DFT results

ZrTi2 (P6/mmm, no. 191), Ti_Zr[0], supercell of 36 atoms, under zirconium-rich conditions
functional: DFT (PBE)
remark: doubtful: it includes the strain energy of another functional's geometry
formation energy: -0.26 eV

Cu2InAl3 (Fmm2), (110) surface, 4.3 Å film
functional: DFT (PBE)
remark: doubtful: it includes the strain energy of another functional's geometry
surface energy: 1.01 J/m2

AuCu3-type YIn3 (Pm-3m, no. 221)
functional: r2SCAN+rVV10
remark: doubtful: it includes the strain energy of another functional's geometry
formation energy: -0.56 eV/atom

ThCo2Si2 (I4/mmm), (100) surface, 8.0 Å film
functional: rVV10
magnetic moment: 0.00 μB/atom

Zr2Sn2S7Se (P3m1, no. 156), In_Sn (site 2 of 2), 1 in every 6 substituted
functional: PBE+D3(BJ)
remark: doubtful: the moment doesn't fit the electron count, so bands are partly filled on this k-mesh
net spin moment of the cell: 0.869 μB
largest spin moment on one atom: 0.069 μB

H-LaBO3 (P21/m), (010) surface, 10.3 Å film
functional: DFT-LDA
remark: doubtful: it includes the strain energy of another functional's geometry
surface energy: 1.20 J/m2

TiNbGe2 (010) surface (Cmmm, no. 65), film thickness 7.0 Å
functional: PW91
density of states within about 0.2 eV of the Fermi level: 0.772 states/eV per atom

PdPtBr2Cl2, sheet
functional: HSE06 hybrid DFT
ionization potential: 7.13 eV

ordered Ga0.5Al0.5As (11-20) surface (P3m1, no. 156), film thickness 16.0 Å
functional: r2SCAN+D4
electron affinity: 3.89 eV

Hf5C3N2 (C2/m, no. 12), O_C (site 1 of 2), 1 in every 9 substituted
functional: r2SCAN meta-GGA
density of states within about 0.4 eV of the Fermi level: 0.213 states/eV per atom

InAlGaAs3 (C2221), (110) surface, 11.0 Å film
functional: DFT (PBEsol)
surface energy: 1.14 J/m2

2H-AlP (11-20) surface, film thickness 3.9 Å
functional: r2SCAN meta-GGA
calculated band gap: 2.56 eV
measured: bulk AlP (phase not stated): band gap = 2.5 eV (at 0 or 4 K)